DFT results

Calculations on the (112̄0) surface plane of CoPdNi (#156) (3.9 Å slab) with DFT-r2SCAN yield a work function of 4.43 eV.
With DFT-r2SCAN, we obtain for Sn4Re4AsS15 (P3m1) a density of states within about 0.4 eV of the Fermi level of 0.281 states/eV per atom.
Calculations on the (112̄0) surface plane of GeSi₃C₃Sn (#156) (8.3 Å slab) with revPBE yield an ionization potential of 4.23 eV.
With SevenNet-0 (machine-learned potential), we obtain for Ni₈Mg₃MnSn₄ (#221) a shear modulus (Hill average) of 19.39 GPa, a Young's modulus (Hill average) of 55.39 GPa, a highest zone-centre vibration of the computed cell of 262.1 cm⁻¹, an energy of mixing from Ni2MnSn and Ni2MgSn in the Fm-3m structure of -0.569 meV/atom and a Poisson's ratio (Hill average) of 0.428.
With DFT-PBEsol, we obtain for neutral antisite Rh on the Se sublattice in CuRh₂Se₄ (#141) (28-atom simulation cell) a mean outward shift of the defect site's first shell of neighbours of 0.055 Å and a largest shift of a host atom of 0.116 Å.
With SevenNet-0+D3(BJ) (machine-learned potential), we obtain for a substitutional Pb impurity at the In site in ordered In₀.₅Ga₀.₅Se (#187) (site fraction 1/8) a substitution energy of 0.56 eV.
Calculations on the (112̄0) surface plane of HfTaN₂ (#187) (6.0 Å slab) with DFT-r2SCAN yield a mean distance to the nearest neighbour of 2.087 Å, a distance between the film's outermost nuclei of 4.484 Å and a shortest distance between two atoms of 1.989 Å.
With HSE06@PBE, we obtain for the (112̄0) surface plane of wurtzite zinc telluride (4.3 Å slab) an electron affinity of 2.54 eV. As measured, ZnTe (zincblende, F-43m) has an electron affinity of 3.53 eV (300 K).
With DFT-r2SCAN, we obtain for Hf₅ZrN₆ (#187) a lattice constant a of 3.142 Å and a lattice constant c of 16.28 Å.
Calculations on ThCr2Si2-type BaRu₂As₂ (#139) with DFT-PBE yield a formation energy of -0.69 eV per atom.
With DFT-HSE06, we obtain for a sheet of GeBiSbTe4 (R3m) (1 layer) (remark: doubtful) an electron affinity of 4.22 eV.
With DFT-PBEsol, we obtain for the (110) surface plane of Se (elemental selenium) (#55) (10.9 Å slab) a work function of 4.94 eV. In experiments on Se (phase not stated), the work function is 5.9 eV (clean surface in vacuum).
With DFT-PBE, we obtain for AgCuO2 (C2/m) a calculated band gap of 0.00 eV.
Calculations on the (110) surface plane of TiVSi₄ (#22) (8.1 Å slab) with WC (remark: doubtful: it includes the strain energy of another functional's geometry) yield a surface energy of 2.68 J/m².
Calculations on a sheet of Sn4S4TeSe3 with PET-OMAD-S (machine-learned potential) (remark: doubtful: the cell and its end members may not have kept one structure) yield an energy of mixing from SnSSe and SnSTe as such sheets of 2.272 meV/atom.
Calculations on the (110) surface plane of Ti₂NbN₃ (#139) (4.3 Å slab) with DFT-PBEsol yield a work function of 2.95 eV.
With DFT-HSE06, we obtain for the (001) surface plane of orthorhombic ferrous disulfide (5.1 Å slab) (remark: doubtful: the k-mesh, or the interpolation on it, may be too coarse) a calculated smallest direct gap of 0.206 eV.
Calculations on Ga₃PAs₂ (#156) with DFT (LDA) yield a lattice constant a of 3.917 Å and a lattice constant c of 19.18 Å.
With DFT-PBE, we obtain for ordered CdSe₀.₇₅S₀.₂₅ (#215) a volume of 28.8 Å³ per atom.
With PET-OMAD-S (machine-learned potential), we obtain for the (10-11) surface of LaAu2 (P6/mmm) (8.1 Å film) a surface energy of 0.72 J/m².
With r2SCAN+D3(BJ), we obtain for an isolated sheet of SnO₂ (tin(IV) oxide) (#186) (N = 3 layers) a mean distance to the nearest neighbour of 2.094 Å, a height between the outermost atoms of 10.80 Å and a mean spacing of the layers of 4.413 Å.
Calculations on an isolated sheet of ordered SnS₁.₅Se₀.₅ (#11) (N = 2 layers) with DFT-r2SCAN yield an ionization potential of 6.51 eV.
Calculations on LuCuAuIn (#216) with DFT-r2SCAN yield a density of states within about 0.4 eV of the Fermi level of 0.330 states/eV per atom.
Calculations on the neutral Se self-interstitial in ordered Hf₀.₅Zr₀.₅S₁.₅Se₀.₅ (#156) (24-atom simulation cell) with r2SCAN+rVV10 yield a calculated widest gap near the Fermi level of 0.729 eV and a calculated gap between filled and empty levels of 0.729 eV.
Calculations on a (110) film of BeNi (about 11 Å thick, with Ti for the outermost Be) with PBE+SOC yield a work function of 2.63 eV.
Calculations on a substitutional N impurity at the S site (site 4 of 4) in 8H-zinc monosulfide (#186) (4.17% N-doped) with DFT-PBEsol (remark: doubtful) yield a net spin moment of the cell of 0.378 μB and a largest spin moment on one atom of 0.059 μB.
With MACE-MPA-0 (machine-learned potential), we obtain for TiVMo₆N₈ (#164) a bulk modulus of 379 GPa.
With PET-MAD-S 1.6 (machine-learned potential), we obtain for the neutral Mo self-interstitial in MoP (molybdenum monophosphide) (#156) (supercell of 36 atoms, under phosphorus-rich conditions) a formation energy of 8.91 eV.
With HSE06@PBE, we obtain for the (0001) surface plane of low quartz (silicon(IV) oxide) (7.3 Å slab) an electron affinity of 4.42 eV. In the lab, SiO2 (amorphous) shows an electron affinity of 0.9 eV (300 K, approximate).
Calculations on RbMg4YSb4 (P2/m) with HSE06@PBE yield a calculated band gap of 0.87 eV.
Calculations on Sn substituting for As (site 2 of 2) in Al4PAs3 (Amm2) (1 in 12) with DFT-PBEsol yield a calculated widest gap near the Fermi level of 0.597 eV and a calculated gap between filled and empty levels of 0.000 eV.
Calculations on rutile tungsten(IV) oxide (#136) with DFT-PBEsol (remark: doubtful) yield a density of states within about 0.4 eV of the Fermi level of 0.292 states/eV per atom.